reaction PhEt* + O* → cyclo[C(CHCH3)CHCHCHCHCH]* + OH* on Mo(321), PhEt: ethylbenzene / r2SCAN+rVV10//rev-vdW-DF2 (remark: the same calculation in rev-vdW-DF2 missed its lab check) / energy barrier measured from the isolated adsorbed reactants 1.19 eV
conversion of adsorbed CHCHCHC and adsorbed oxygen into adsorbed CCHCHC and adsorbed OH on Ru(0001) / r2SCAN+rVV10//rev-vdW-DF2 (remark: the same calculation in rev-vdW-DF2 missed its lab check) / energy barrier measured from the isolated adsorbed reactants 1.60 eV
reaction NiCp2* + O* → Ni(cyclo[CCHCHCHCH])(Cp)* + OH* on Ni(111) / RPBE//rev-vdW-DF2 / energy barrier measured from the isolated adsorbed reactants 1.32 eV
the reaction AlH(CH3)2Cl* + NiCl* → AlH(CH3)Cl* + Ni(CH3)Cl* on Al/Ni-terminated NiAl(110) / RPBE//rev-vdW-DF2 (remark: the path may rise further; only an estimate, as no saddle converged) / energy barrier measured from the isolated adsorbed reactants 0.56 eV
the reaction WO(CH3)F3* + H* → WOF3* + CH4* on W(110) / optB88-vdW//rev-vdW-DF2 (remark: the same calculation in rev-vdW-DF2 missed its lab check) / energy barrier measured from the isolated adsorbed reactants 1.18 eV
conversion of adsorbed NH₂ and adsorbed oxygen into adsorbed NH and adsorbed OH on Ir(111) / rev-vdW-DF2 (remark: this method missed its lab check) / energy barrier measured from the isolated adsorbed reactants 1.08 eV
conversion of adsorbed CHC and adsorbed oxygen into adsorbed C2 and adsorbed OH on Pt(111) / rev-vdW-DF2 (remark: this method missed its lab check) / energy barrier measured from the isolated adsorbed reactants 1.50 eV
adsorbate reaction NH* + O* ⟶ OH* + N* on the (0001) surface of cobalt / r2SCAN+rVV10//rev-vdW-DF2 (remark: the same calculation in rev-vdW-DF2 missed its lab check) / energy barrier measured from the isolated adsorbed reactants 1.50 eV
reaction Rh(Cp)* + O* → Rh* + cyclo[CH(O)CHCHCHCH]* on Rh(211) / rev-vdW-DF2 (remark: this method missed its lab check; the saddle is only one stage's, and another may be higher; a much lower path may exist; DFT didn't follow the whole path) / energy barrier measured from the isolated adsorbed reactants 2.28 eV
reaction MoCp2* + H* → Mo(Cp)* + CpH* on Mo/Si-terminated tetragonal MoSi2(110) / r2SCAN+rVV10//rev-vdW-DF2 (remark: the same calculation in rev-vdW-DF2 missed its lab check; the saddle is only one stage's, and another may be higher; DFT didn't follow the whole path) / energy barrier measured from the isolated adsorbed reactants 1.35 eV
elementary step N(CH₃)₂* + NH₃* → HN(CH₃)₂* + NH₂* on N/Ti-terminated TiN(100) / rev-vdW-DF2 (remark: this method missed its lab check; a lower minimum lies just before the saddle; the top lies below the separated reactants or products) / energy barrier measured from the isolated adsorbed reactants -0.11 eV
the reaction MoH2* + H* → MoH* + H2* on Mo/N-terminated β-Mo2N(001) / rev-vdW-DF2 (remark: this method missed its lab check) / energy barrier measured from the isolated adsorbed reactants 0.97 eV
the reaction TaI5* + AlH2* → TaI4* + AlH2I* on Al-terminated Al3Ta(110) / r2SCAN+rVV10//rev-vdW-DF2 (remark: the same calculation in rev-vdW-DF2 missed its lab check; a lower minimum lies just before the saddle; further bonds break past the saddle) / energy barrier measured from the isolated adsorbed reactants 0.11 eV
NH₃* + Cl* -> NH₂* + HCl* on Al/Ir-terminated IrAl (110) / r2SCAN+rVV10//rev-vdW-DF2 (remark: the same calculation in rev-vdW-DF2 missed its lab check; a lower minimum lies just before the saddle) / energy barrier measured from the isolated adsorbed reactants 1.43 eV
the reaction H2* + O* → OH* + H* on Ru/Si-terminated CsCl-type RuSi(110) / r2SCAN+rVV10//rev-vdW-DF2 (remark: the same calculation in rev-vdW-DF2 missed its lab check) / energy barrier measured from the isolated adsorbed reactants 0.88 eV
reaction Sc(MeCp)3* + H* → Sc(MeCp)2* + MeCpH* on Al/Sc-terminated Al3Sc(111), MeCpH: 1-methylcyclopentadiene / RPBE//rev-vdW-DF2 (remark: the saddle is only one stage's, and another may be higher; DFT didn't follow the whole path) / energy barrier measured from the isolated adsorbed reactants 1.44 eV
reaction NH* + O* → OH* + N* on Si-terminated ZrSi2(021) (axes c < a < b) / rev-vdW-DF2 (remark: this method missed its lab check) / energy barrier measured from the isolated adsorbed reactants 1.21 eV
reaction Ti(N(CH3)2)2* + H* → Ti(N(CH3)2)* + HN(CH3)2* on Si/Ti-terminated C54-TiSi2(131) (axes a < b < c) / r2SCAN+rVV10//rev-vdW-DF2 (remark: the same calculation in rev-vdW-DF2 missed its lab check; the saddle has no imaginary mode on a rigid slab; the surface itself rearranges; the saddle is only one stage's, and another may be higher; DFT didn't follow the whole path) / energy barrier measured from the isolated adsorbed reactants 1.29 eV
step in which adsorbed MoF₆ and adsorbed SiI₃ react to give adsorbed MoF₅ and adsorbed SiFI₃ on Si-terminated Mo₃Si(110) / RPBE//rev-vdW-DF2 (remark: further bonds break past the saddle) / energy barrier measured from the isolated adsorbed reactants 1.95 eV
TiBr₄* + H* → TiBr₃* + HBr* over the Al-terminated γ-TiAl (110) surface / optB88-vdW//rev-vdW-DF2 (remark: the same calculation in rev-vdW-DF2 missed its lab check; only an estimate, as no saddle converged) / energy barrier measured from the isolated adsorbed reactants 2.05 eV
the reaction Ti(N(CH3)2)2Cl2* + Al(C2H5)2* → Ti(N(CH3)2)2Cl* + Al(C2H5)2Cl* on Al-terminated Al3Ti(110) / optB88-vdW//rev-vdW-DF2 (remark: the same calculation in rev-vdW-DF2 missed its lab check) / energy barrier measured from the isolated adsorbed reactants 0.60 eV
formation of HiPr-amd* and CH₃CH₂O* from iPr-amd* and CH₃CH₂OH* on the Cu(111) facet, HiPr-amd: N,N'-diisopropylacetamidine, iPr-amd: N,N'-diisopropylacetamidinate / optB88-vdW//rev-vdW-DF2 (remark: the same calculation in rev-vdW-DF2 missed its lab check) / energy barrier measured from the isolated adsorbed reactants 0.07 eV